Computed values

compound & space group & case & theory & remark & distance from tellurium to the closest atom in its first coordination shell [Å] & d$_{max}$ from Te to its first coordination shell [Å] \\
\hline
monoclinic BeZn$_4$Se$_2$Te$_3$ & Cm & - & DFT-r2SCAN & - & 2.466 & 2.645 \\
monoclinic CdMg$_3$S$_2$Te$_2$ & Pm & - & DFT-r2SCAN & - & 2.724 & 2.805 \\
monoclinic GeSbTe$_3$ & P2$_1$/m & - & r2SCAN+rVV10 & - & 2.759 & 3.130 \\
triclinic TeSe$_3$O & P1 & +2% biaxial strain in the (010) plane & DFT-HSE06 & doubtful: two programs disagree under PBEsol & 1.823 & 2.675 \\